{"formula": "Ni4Lu3YSb4", "sg": "#215", "case": "pressure: 3 GPa", "xc": "HSE03", "computed smallest direct gap [eV]": 0.275}
{"formula": "YCrO3 (yttrium chromite)", "sg": "#62", "case": "ISPIN = 1", "xc": "AM05", "remark": "doubtful: it includes the strain energy of another functional's geometry", "energy relative to the ferromagnetic start [meV per Cr atom]": 950.6}
{"formula": "Mo3W2TaC6", "sg": "#156", "xc": "revTPSS", "computed band gap [eV]": 0.00}
{"formula": "CoFe", "sg": "Imma", "xc": "PBEsol", "density of states within about 0.4 eV of the Fermi level [states/eV per atom]": 1.405, "spin polarisation near the Fermi level [%]": -10.63, "largest spin moment on one atom [μB]": 2.244, "energy relative to the R-3m order [meV/atom]": -6.500, "expt.": "CoFe (CuZn type, Pm-3m): ordered moment = 3 μB (for Fe, ordered state)"}
{"formula": "Sn2AuCu5", "sg": "#38", "case": "under biaxial strain of +1% in the (010) plane, other dimensions fixed", "xc": "PBEsol", "density of states within about 0.2 eV of the Fermi level [states/eV per atom]": 0.262}
{"formula": "Bi3Ga2In", "sg": "#156", "case": "(10-10) in-plane biaxial strain of +0.75%", "xc": "LDA", "computed band gap [eV]": 0.00}
{"formula": "cubic aluminium phosphide", "xc": "PBE", "shear modulus (Hill average) [GPa]": 47.13, "Young's modulus (Hill average) [GPa]": 118.8, "elastic constant C11 [GPa]": 125.7, "elastic constant C12 [GPa]": 61.31, "elastic constant C44 [GPa]": 60.84}
{"formula": "CdSn3O4", "sg": "P4mm", "xc": "r²SCAN+rVV10", "computed smallest direct gap [eV]": 1.359}
{"formula": "ZnHgSiSe2S2", "sg": "#81", "xc": "optB86b-vdW", "computed band gap [eV]": 1.13}
{"formula": "ZnAgPt2", "sg": "#47", "xc": "r2SCAN", "remark": "without LO-TO splitting", "highest zone-center phonon [cm-1]": 194}
{"formula": "Ge2Sb2S5", "sg": "#8", "xc": "rev-vdW-DF2", "volume [Å³/atom]": 24.4}
{"formula": "GeSiO4", "sg": "P63", "case": "-2% biaxial strain in the (0001) plane", "xc": "rigid-ion Morse (force field)", "volume [Å³/atom]": 18.3}
{"formula": "W2SeTe3", "sg": "P3m1", "xc": "r²SCAN+rVV10", "formation energy [eV/atom]": -0.19}
{"formula": "W2F5", "sg": "#74", "xc": "HSE06", "remark": "doubtful: a missing or small moment may come from starting with too little spin, or none", "computed band gap [eV]": 0.00}
{"formula": "ordered Sn0.125Ge0.125Si0.75", "sg": "#111", "xc": "LDA", "volume [Å³/atom]": 21.7}
{"formula": "ordered Ba0.5Ca0.5ZrO3", "sg": "#38", "xc": "PBEsol", "electron effective mass [m_e]": 0.78}
{"formula": "CaMn2Se4", "sg": "Fd-3m", "xc": "PBE", "density of states within about 0.4 eV of the Fermi level [states/eV per atom]": 0.499, "spin polarisation near the Fermi level [%]": 92.82, "largest spin moment on one atom [μB]": 3.806}
{"formula": "ordered Sc0.4In0.4Ga0.2N", "sg": "#8", "xc": "r2SCAN", "computed smallest direct gap [eV]": 2.397}
{"formula": "CsTlAs2F12", "sg": "P-1", "case": "-3.6% biaxial strain in the (001) plane, other dimensions held", "xc": "PBE", "energy relative to the unstrained cell [meV/atom]": 6.813, "mean in-plane stress, positive in tension [GPa]": -1.231}
{"formula": "BaNa4S2I2", "sg": "#123", "xc": "HSE06@PBE", "computed band gap [eV]": 2.99}
{"formula": "ordered Si1.5Ge0.5C", "sg": "#9", "case": "(001) in-plane biaxial strain of +2.4%", "xc": "r2SCAN", "volume [Å³/atom]": 13.8}
{"formula": "ordered Ga0.4Al0.6P0.4As0.6", "sg": "#160", "case": "uniaxial [1-100] strain of +2%", "xc": "LDA", "hole mass (harmonic mean over directions) [m_e]": 0.197}
{"formula": "SiGe2N4", "sg": "P21/m", "case": "+1% biaxial strain in the (001) plane", "xc": "PET-OMAD-S (machine-learned potential)", "volume [Å³/atom]": 11.9}
{"formula": "In3P2As", "sg": "#156", "case": "(0001) in-plane biaxial strain of -0.75%", "xc": "LDA", "remark": "without LO-TO splitting", "highest zone-center phonon [cm-1]": 331}